Simulation summary

With GGA-PBEsol, we obtain for ZrCu2Ag3 [Imm2, orthorhombic] a density of states within about 0.4 eV of the Fermi level of 0.492 states/eV per atom. With r²SCAN, we obtain for ScTiRuCo [P4mm, tetragonal] a density of states within about 0.4 eV of the Fermi level of 0.390 states/eV per atom, a spin polarisation near the Fermi level of 30.41 % and a largest spin moment on one atom of 1.184 μB. With r²SCAN, we obtain for RhAl2Cu2 [P4/m] (1 + 1 superlattice) a density of states within about 0.4 eV of the Fermi level of 0.361 states/eV per atom. Calculations on CdHgSe2 [R-3m, rhombohedral] with HSE06 yield a density of states within about 0.4 eV of the Fermi level of 0.318 states/eV per atom. With r²SCAN, we obtain for Hf4ZnSn [P4/mmm, tetragonal] (SL with (m, n) = (1, 1)) a density of states within about 0.4 eV of the Fermi level of 0.565 states/eV per atom. Calculations on Cu2Al3 [P-3m1] with r2SCAN+SOC yield a density of states within about 0.4 eV of the Fermi level of 0.225 states/eV per atom. With HSE06, we obtain for Sc4CuAuZnAl [R-3m, rhombohedral] (SL with (m, n) = (2, 2)) a density of states within about 0.4 eV of the Fermi level of 0.512 states/eV per atom. With r²SCAN, we obtain for La2Pt2CuAuZn4 [P21/m, monoclinic] (SL with (m, n) = (2, 2)) a density of states within about 0.4 eV of the Fermi level of 0.528 states/eV per atom. Calculations on Ti2Pd3Pt3 [R-3m, rhombohedral] (SL with (m, n) = (1, 1)) with LDA (remark: doubtful: the average over energy may be far from the value at the Fermi level itself, and can even change the other way) yield a density of states within about 0.4 eV of the Fermi level of 0.750 states/eV per atom. With SCAN, we obtain for SrIr2B2 [Fddd] a density of states within about 0.4 eV of the Fermi level of 0.183 states/eV per atom. Calculations on Sc2CoNiZn2 [Pmma] (1 + 1 superlattice) with MGGAC yield a density of states within about 0.4 eV of the Fermi level of 0.766 states/eV per atom. With MS0, we obtain for Ir3Au2 [R-3m] a density of states within about 0.4 eV of the Fermi level of 0.994 states/eV per atom. Calculations on chromium mononitride [Pnma, orthorhombic] with r2SCAN-L yield a density of states within about 0.4 eV of the Fermi level of 0.677 states/eV per atom. Calculations on Ta2Nb2C3 [R3m] (4 + 4 superlattice) with r²SCAN yield a density of states within about 0.4 eV of the Fermi level of 0.276 states/eV per atom. With r2SCAN+D3(BJ)-ATM, we obtain for δ-AuSn [P63/mmc, hexagonal] a density of states within about 0.4 eV of the Fermi level of 0.322 states/eV per atom. With r2SCAN+rVV10+SOC, we obtain for NbW3 [Immm] a density of states within about 0.4 eV of the Fermi level of 0.383 states/eV per atom.